- Ca3MnN3 (space group R-3): r2SCAN V/N 15.7 Å³ per atom
- CrZr31O15N33 (space group P1): r2SCAN V/N 13.0 Å³ per atom
- Gd3CuO6 (space group P-1): r2SCAN V/N 13.4 Å³ per atom
- K5SbH3I (space group P4mm): r2SCAN+rVV10 V/N 29.6 Å³ per atom
- Mg3Ga2W4O18 (space group P321), non-spin-polarized: r2SCAN V/N 10.9 Å³ per atom
- Zn2SI2 (space group P3m1): r2SCAN+rVV10 V/N 27.8 Å³ per atom
- GdY2Sc2ZrO8(O2)2 (space group Cm): r2SCAN V/N 12.0 Å³ per atom
- Ti4AgGa7Al4 (space group Pmmm): r2SCAN V/N 15.6 Å³ per atom
- MnRu3Ga4 (space group R-3m): r2SCAN V/N 13.6 Å³ per atom
- CoNi2 (space group P6_3/mmc): r2SCAN V/N 10.6 Å³ per atom
- InZr2N2 (space group P4/nmm): HSEsol V/N 15.4 Å³ per atom
- Cu14MgO16 (space group P-1): r2SCAN+U+rVV10 V/N 10.1 Å³ per atom